Simulation summary

With r2SCAN+rVV10, we obtain for one H2O molecule in glassy CaMgSi2O6 (most stable site in a single supercell, center 1.84 Å from the nearest unperturbed host atom, shortest guest–host distance d(H–O) = 1.55 Å, static) (remark: a learned potential made the glass; bonds of the glass change; for the intact gas, which may also react with the glass) a 7th highest harmonic frequency of the guest (host atoms fixed) of 450 cm^-1, a 8th highest harmonic frequency of the guest (host atoms fixed) of 320 cm^-1 and a 9th highest harmonic frequency of the guest (host atoms fixed) of 280 cm^-1.